When a (100)-oriented surface of LaMnRuP₂ in I4̄m2 (10.0 Å film) is calculated with PBEsol, the electron work function is 4.01 eV.

When RbLi₂AcBi₂ in P3̄m1 is calculated with BEEF-vdW, the calculated direct band gap is 0.790 eV.

When a (101)-oriented surface of Sc₃RhCo₂ in P4/mmm (11.8 Å film) is calculated with HSE06 (remark: doubtful), the DOS near EF (about ±0.2 eV) is 0.303 states/eV per atom.

When a (010)-oriented surface of PtCu₂Al in C2/m (5.5 Å film) is calculated with PBEsol, the DOS near EF (about ±0.2 eV) is 0.474 states/eV per atom.

When a (311)-oriented surface of Cu3Au-type Pt₃In (4.8 Å film) is calculated with MACE-MPA-0 (machine-learned potential), the surface energy σ is 1.49 J/m^2.

When Cs_K in K₂HfNbO₆ in Fm3̄m (1 in 8) is calculated with PBEsol, the ΔE_sub is 0.94 eV.

We ran r2SCAN on Nb substituting for Cu in MgCu2SiS4 in Pmn21 (1 in 8) and found that its cell spin magnetic moment is 4 μ_B and its maximum spin magnetic moment on a single atom is 1.945 μ_B.

When Rh₄Cu₃Ag₂ in Imm2 is calculated with r2SCAN, the ρ_calc is 10.88 g/cm3, the avg. NN distance rNN is 2.602 Å, the a is 3.849 Å, the lattice parameter b is 8.119 Å, the c lattice constant is 7.993 Å and the mean separation ⟨d⟩ between copper and its 12 closest neighbors is 2.673 Å.